First-principles data

PBEsol predicts that the band of the Si-O stretch of OH bonded to Si (mixed with the motion of the slab's own bonds; the higher in wavenumber of 2 such; one mode per cell) at the reacting site before the step O-H* + O-Si(nPr)Cl2* → (O)2Si(nPr)Cl* + HCl (earlier: Si(nPr)Cl3 binds at O-H and loses Cl as HCl) on amorphous SiO2 with 4.1 OH per nm² (1.5 nm² cell) (remark: not checked against measurements; one small patch, and a learned potential made the glass) has an IIR per cell (E ⊥ surface) of 5.6 km/mol.